formula, symmetry, system, theory, remark, substitutional energy [eV]
TiSe2, C2/m, "substitutional Nb on the Ti site, site fraction 1/12", rVV10, -, 1.0
VRh3, Pm-3m, "substitutional Mn on the Rh site, site fraction 1/24", r²SCAN, -, 0.2
Ag5Al2, P-1, "substitutional Ga on the Al site, site fraction 1/8", SevenNet-l3i5 (machine-learned potential), -, 0.2
TaNbCo3Cu, Amm2, "substitutional Mo on the Ta site, site fraction 1/6", HSE, "doubtful: the cells may differ in a second way, such as a distortion that only some of them made, so their differences needn't come from the stated change", 0.2
CsB2TaO6, Pmn2_1, "substitutional Nb on the Ta site, site fraction 1/4", SevenNet-0+D3(BJ) (machine-learned potential), -, 1.3
tau-MnAl, P4/mmm, "substitutional Cd on the Al site, site fraction 1/16", r²SCAN+rVV10, doubtful: it includes the strain energy of another functional's geometry, 1.5
TaSn3S4Se4, Pm, "As substituting for Se (site 1 of 3), 1 in 8", mBEEF, doubtful: it includes the strain energy of another functional's geometry, 0.9
Zr3Ta4C7, C2/m, "Hf substituting for Zr (site 1 of 2), 1 in 9", r²SCAN, -, -0.1
Cr4Al13Si4, I-4m2, "substitutional As on the Si site, site fraction 1/8", GGA-PBEsol, -, 0.2
Sn3Ge7Si2, Cm, "substitutional Al on the Ge site (site 3 of 7), site fraction 1/21", MS0, doubtful: it includes the strain energy of another functional's geometry, 0.1
HfGe4SiN8, R3m, "substitutional P on the N site (next to 1 Si), site fraction 1/32", r²SCAN+D3(BJ)-ATM, -, 3.7
Zr3Ga5, Cmcm, "Hg substituting for Ga (site 1 of 3), 1 in 20", SOGGA, doubtful: it includes the strain energy of another functional's geometry, 0.9
NbAu2, P6/mmm, "substitutional Pb on the Nb site, site fraction 1/9", SevenNet-0 (machine-learned potential), -, 1.3
Cu3Sn, P6_3/mmc, "substitutional W on the Cu site, site fraction 1/18", PET-OMAD-S (machine-learned potential), -, 1.8
AgBC4N4, P-43m, "Ga substituting for N, 1 in 16", r²SCAN, -, 3.8
YSc2In3N6, P4/mmm, "substitutional Zr on the Y site, site fraction 1/4", r²SCAN, -, -0.7
thortveitite-type Sc2Si2O7, -, "substitutional Ti on the Si site, site fraction 1/8", GGA-PBEsol, -, -0.4
Ca2MgCu3Sn4, C222, "substitutional Li on the Cu site (8-fold site), site fraction 1/9", PET-OMat-S (machine-learned potential), -, -0.5
Mg2ZnWO6, R3, "Ca substituting for Mg (site 2 of 2), 1 in 8", LDA, doubtful: it includes the strain energy of another functional's geometry, -0.6
SnSi6C2Ge5, R3m, "Ga substituting for Si (site 5 of 6), 1 in 18", PET-OMat-S (machine-learned potential), -, 0.3
wolframite-type ScTaO4, -, "substitutional Nb on the Sc site, site fraction 1/4", HSE, -, 4.4
hexagonal WS2, -, "substitutional Lu on the W site, site fraction 1/8", vdW-DF2, -, 0.1
LaAgOSe, P4/nmm, "Cd substituting for Ag, 1 in 8", GGA-PBEsol, -, 0.8
YScPt4Al2, P-6m2, "Ni substituting for Al, 1 in 8", SCAN+rVV10, doubtful: it includes the strain energy of another functional's geometry, 2.4
δ′-Ti2N, -, "substitutional Bi on the Ti site, site fraction 1/20", PET-OMAD-S (machine-learned potential), -, 4.5
ε-Fe5Al8, -, "substitutional Zn on the Al site (11-fold site), site fraction 1/16", HSE, doubtful: it includes the strain energy of another functional's geometry, 0.1
Sc2Ag3Ga2, C2/m, "substitutional Hg on the Ga site, site fraction 1/8", PET-OMat-S (machine-learned potential), -, 0.8
W2B, I4/mcm, "substitutional Ge on the W site, site fraction 1/16", HSE, -, 2.2
HfSn3S7Te, P3m1, "substitutional In on the Hf site, site fraction 1/4", GAM, doubtful: it includes the strain energy of another functional's geometry, 3.6
Cr3Si-type Mo3Sn, -, "substitutional Cr on the Mo site, site fraction 1/24", MACE-MPA-0 (machine-learned potential), -, 0.3
Y3ScO6, Cmc2_1, "substitutional Al on the Sc site, site fraction 1/4", optPBE-vdW, doubtful: it includes the strain energy of another functional's geometry, 1.1
Ag3Al5, P4mm, "substitutional Cd on the Al site (site 5 of 5), site fraction 1/20", SOGGA, -, 0.2